DFT results

formula	space group	case	method	average outward displacement of the defect's nearest neighbors [angstrom]	largest host-atom relaxation distance [angstrom]
ytterbium cadmium sulfide (Yb2CdS4)	I41/amd, no. 141	neutral S-site vacancy (VS), supercell of 28 atoms	r2SCAN	0.445	1.002
RuSe2	Pa-3	neutral Se vacancy, 24-atom cell	r2SCAN	-0.009	0.331
intermetallic LaAg4Sn	F-43m, no. 216	neutral Sn on the Ag site (SnAg), supercell of 24 atoms	r2SCAN	0.053	0.234
InGaB2As4	P1	neutral Ga-on-In antisite, 32-atom cell	r2SCAN	-0.121	0.150
Ti2NbMoSe8	Cm	neutral Se vacancy (site 7 of 8), 24-atom cell	r²SCAN+rVV10	0.224	0.544
SiGe3N4O2	P1, no. 1	neutral N-site vacancy (VN) (site 4 of 4), supercell of 30 atoms	r2SCAN	-0.080	0.337
intermetallic Ca3Ag2Zn7	C2/m, no. 12	neutral Ca-site vacancy (VCa) (20-fold site), supercell of 36 atoms	r2SCAN	-0.024	0.251
HgCd7S7Se	Cm, no. 8	neutral Cd-site vacancy (VCd) (site 2 of 5), supercell of 32 atoms	r2SCAN	-0.016	0.149
intermetallic Ba2PdCuAl6	R-3m, no. 166	neutral Al on the Cu site (AlCu), supercell of 40 atoms	r2SCAN	0.103	0.131
ZnCu2GeS3Te	Cm, no. 8	neutral Zn-site vacancy (VZn), supercell of 32 atoms	r2SCAN	-0.075	0.342
Sc5As4Se	Immm, no. 71	neutral Sc-site vacancy (VSc) (site 2 of 3), supercell of 30 atoms	r2SCAN	0.018	0.055
intermetallic Fe4PtPd3	Pmma, no. 51	neutral Pd on the Pt site (PdPt), supercell of 32 atoms	PBEsol	0.002	0.013
TiMoSe4	Cm	neutral Mo-on-Ti antisite, 36-atom cell	r²SCAN+D3(BJ)	-0.011	0.112
titanium iridium germanide (TiIrGe)	Pnma, no. 62	neutral Ir-site vacancy (VIr), supercell of 24 atoms	r2SCAN	-0.038	0.287
lanthanum nickel aluminum germanide (LaNiAl4Ge2)	R-3m, no. 166	neutral La-site vacancy (VLa), supercell of 32 atoms	r2SCAN	-0.019	0.045
Ca4Ag3Bi	R-3m	neutral Bi-on-Ca antisite (next to 5 Ag, 3 Bi and 6 Ca), 32-atom cell	PBEsol	-0.020	0.310
ordered GeS0.375Te0.625	Cm, no. 8	neutral S on the Ge site (SGe) (site 3 of 5), supercell of 32 atoms	PBEsol	0.083	0.596
Nb4Ta4AsP7	Cm, no. 8	neutral Nb-site vacancy (VNb) (site 4 of 4), supercell of 32 atoms	r2SCAN	-0.015	0.061
lanthanum nickel gallium boride (LaNi3GaB)	P-31m, no. 162	neutral Ni on the B site (NiB), supercell of 36 atoms	r2SCAN	0.240	0.248
hafnium selenide (HfSe5)	Cmcm, no. 63	neutral Hf-site vacancy (VHf), supercell of 36 atoms	r²SCAN+D3(BJ)	-0.099	0.942
intermetallic RuNiCu8Al2	P3m1, no. 156	neutral Al-site vacancy (VAl) (next to 8 Cu), supercell of 36 atoms	r2SCAN	-0.212	0.319
CrGaB2O6	R-3	neutral B vacancy, 40-atom cell	r2SCAN	0.186	0.226
intermetallic HfCu4Al	F-43m, no. 216	neutral Hf on the Cu site (HfCu), supercell of 48 atoms	r2SCAN	0.087	0.151
ScOF	Fddd, no. 70	neutral O-site vacancy (VO), supercell of 48 atoms	HSE06	-0.001	0.139
Hf3Se2Te4	P3m1, no. 156	neutral Te on the Se site (TeSe) (site 2 of 2), supercell of 36 atoms	r²SCAN+D3(BJ)	0.066	0.077
zirconium rhodium phosphide (ZrRh5P)	P4/mmm, no. 123	neutral Rh-site vacancy (VRh) (12-fold site), supercell of 28 atoms	r2SCAN	0.005	0.035
intermetallic Zr3Ru4Ga	R-3m, no. 166	neutral Zr-site vacancy (VZr) (14-fold site), supercell of 32 atoms	r2SCAN	-0.051	0.270
Zr2Hf3SSe9	P3m1, no. 156	neutral Zr-site vacancy (VZr) (site 2 of 2), supercell of 45 atoms	r²SCAN+D3(BJ)	-0.134	0.142
Co2Mn3O8	C2/m	neutral Mn vacancy (site 1 of 2), 26-atom cell	HSE06	0.217	0.386
ordered Cd0.2Zn0.8S	Cm, no. 8	neutral S-site vacancy (VS) (site 2 of 5), supercell of 30 atoms	r2SCAN	-0.208	0.937
intermetallic HfMnPd14	P4/mmm, no. 123	neutral Mn on the Pd site (MnPd) (site 2 of 5), supercell of 32 atoms	PBEsol	-0.017	0.018
intermetallic Ni3CuAl2	Cmmm, no. 65	neutral Ni-site vacancy (VNi) (next to 4 Al, 4 Cu and 4 Ni), supercell of 36 atoms	r2SCAN	-0.015	0.066